First-principles data

Q: What does HSE06 give for NaLi3H8N4 [C2] (at 3 GPa)?
A: The calculated smallest valence-to-conduction band gap at the same k-point is 4.776 eV.

Task: estimate the PBEsol+SOC result for rocksalt indium monoselenide.
Answer: mean density of states in a window of roughly ±0.2 eV centred on E_F 0.519 states/eV per atom and ⟨v_F⟩ 8.162 10⁵ m/s

Q: What does EAM (force field) give for CoCu3 [Pmmm, orthorhombic]?
A: The V/N is 11.7 Å3/atom.

Q: What does LAK give for CaTiMoO6 [P312, trigonal] (ε = +2% along [0001], all other strain components zero)?
A: The calculated smallest valence-to-conduction band gap at the same k-point is 3.250 eV.

Q: What does r2SCAN+rVV10 give for Sr2HfPbO6 [Fm-3m, cubic]?
A: The Poisson's ratio from the Hill-averaged bulk and shear moduli is 0.276, the polycrystalline longitudinal sound velocity is 5.939 km/s, the transverse wave speed c_T in a polycrystalline solid is 3.303 km/s and the θ_D from elastic constants is 450.6 K.

Task: estimate the PBEsol result for germanium [I4/mmm, tetragonal] (starting from the I4/mmm structure).
Answer: density ρ 6.572 g/cc, mean distance to the closest neighbouring atom 2.902 angstrom, unit cell dimension a 3.556 angstrom, c-axis length 2.902 angstrom and minimum pair distance r_min around Ge sites 2.902 angstrom
Measurements on Ge (Fd-3m) find a density of 5.33 g/cm³ (300 K, intrinsic).

Task: estimate the PBEsol result for HfZr2O6 [C2, monoclinic].
Answer: shortest O–neighbor distance in the first coordination shell 1.936 angstrom and maximum first-shell O–neighbour separation r_max 1.956 angstrom

Q: What does PBEsol give for SrPbHf2O6 [P4/nbm, tetragonal]?
A: The calculated band gap is 3.25 eV.

Task: estimate the PBEsol result for W3SeO12 [Pmm2].
Answer: calculated band gap 0.74 eV

Task: estimate the rev-vdW-DF2 result for gallium nitride [P63/mmc, hexagonal] (remark: doubtful).
Answer: harmonic average of the effective mass of holes over crystal directions 1.657 m_0
In the lab, GaN (P63mc) shows a hole mass of 0.6 m_e (density-of-states).

Q: What does r2SCAN give for GaAl5P3As3 [P3m1, trigonal] (under 1 GPa)?
A: The V/N is 21.4 Å3/atom.

Q: What does LDA give for Sr2MnO4 [I4/mmm]?
A: The unit cell dimension a is 3.710 angstrom, the c-axis length is 12.34 angstrom, the density ρ is 5.755 g/cc, the mean distance to the closest neighbouring atom is 2.047 angstrom, the shortest O–neighbor distance in the first coordination shell is 1.855 angstrom and the maximum first-shell O–neighbour separation r_max is 1.929 angstrom.
As measured, Sr2MnO4 (I4/mmm) has a = 3.787, c = 12.496 Å (β, K2NiF4 type, data taken at 300 and 4.2 K, neutron powder diffraction).